Computed values

trigonal Au2Li (space group P-3m1, no. 164), +3.6% biaxial strain in the (0001) plane by PBEsol (remark: doubtful) => energy relative to the unstrained cell 32.45 meV/atom
rhombohedral ordered CdS0.8Te0.2 (space group R3m, no. 160), +1.5% uniaxial strain along [0001], other dimensions held by SevenNet-0 (machine-learned potential) => energy relative to the unstrained cell 1.458 meV/atom, uniaxial stress, positive in tension 1.097 GPa
Cu6Ir3Pt (space group P-6m2), +2.4% biaxial strain in the (0001) plane by PET-OMAD-S (machine-learned potential) => energy relative to the unstrained cell 19.11 meV/atom, mean in-plane stress, positive in tension 9.243 GPa
monoclinic InO8Sc3Zn2 (space group Cm, no. 8), +1.5% biaxial strain in the (010) plane, other dimensions held by MACE-MPA-0 (machine-learned potential) => energy relative to the unstrained cell 5.314 meV/atom, mean in-plane stress, positive in tension 4.291 GPa